Calculated properties

Formula & Case & Functional & Remark & C_Q (e²qQ/h) of ¹⁷O [MHz] \\
\hline
underdense amorphous InGaZnO₄ of density 5.53 g/cm³ & O atom (bonded to 1 In, 1 Ga and 1 Zn; 2.99 Å from the defect) at interstitial H (charge -1; as a hydroxyl; nearest metals Ga at 2.3 Å, Zn at 2.4 Å, Zn at 2.7 Å, Ga at 2.8 Å and In at 2.9 Å) & LAK on r²SCAN geometries & such values missed their lab check; a learned potential made the glass; metals trap two of the electrons, and in HSE06 such forms are almost never as stable as charge +1 & 5.06 \\